formula & space group & case & method & remark & result \\
\hline
beta-Si$_3$N$_4$ & - & N-site vacancy, lowest-energy configuration for each charge state & DD-r2SCAN & the supercell may bias an open shell's anisotropy; not checked against measurements & strain derivative of the formation energy in charge state 0 under tensile biaxial strain in the (001) plane 48 meV/%; strain sensitivity of the defect formation energy under [100] uniaxial tensile stress, signed minimum over orientations (q = 0) -68 meV/%; rate of change of the formation energy with uniaxial-stress tensile strain along [100], q = 0, highest value over orientations 126 meV/% \\
InGaZnO$_4$ & P2/m & Os on the Ga site, cation-ordered structure, lowest-energy configuration for each charge state & HSE06 & the supercell may bias an open shell's anisotropy; not checked against measurements & ∂E^f/∂ε$_{biax}$, (001) plane, tensile ε > 0, q = +2, E$_F$ = VBM 37 meV/%; strain derivative of the defect formation energy under uniaxial tension along [100], charge state +2, Fermi level at the VBM 0 meV/% \\
m-ZrO$_2$ & - & Os on the Zr site, lowest-energy configuration for each charge state & DD-r2SCAN & the supercell may bias an open shell's anisotropy; not checked against measurements & strain derivative of the formation energy in charge state 0 under tensile biaxial strain in the (001) plane 103 meV/%; dE_f/dε (uniaxial stress ∥ [100], tensile ε > 0, q = 0) 2 meV/% \\
monoclinic HfO$_2$ & - & Re on the Hf site, lowest-energy configuration for each charge state & DD-r2SCAN & the supercell may bias an open shell's anisotropy; not checked against measurements & ∂E^f/∂ε$_{biax}$, (001) plane, tensile ε > 0, q = -1, E$_F$ = VBM 3 meV/%; strain derivative of the defect formation energy under uniaxial tension along [100], charge state -1, Fermi level at the VBM -72 meV/% \\